## an interstitial O2 molecule in amorphous InGaZnO4, at a site beside a void where it rests at charge 0 as a triplet O2 molecule, with O bonded to In at 2.62 Å, and O bonded to no metal
HSE06 (relaxed in HSE06) results
remark: a learned potential made the glass; not checked against measurements, and a related check on crystals missed; one site in one model
(0/1−) acceptor level below the conduction band: 0.67 eV